Simulation summary

According to SOGGA, potassium rubidium tin chloride (KRbSnCl6) (P3m1) (remark: doubtful: the cell and its end members may not have kept one structure) has an energy of mixing from Rb2SnCl6 and K2SnCl6 in the P-3m1 structure of 0.040 meV/atom.